First-principles data

Calculations on Ag2HgI4 (P-42m) with LDA yield a direction-averaged hole mass mh (harmonic mean) of 0.416 m0. Calculations on CsRbLi2Mg2O4 (Cm, No. 8) with TASK (remark: doubtful) yield a direction-averaged hole mass mh (harmonic mean) of 3.083 m0.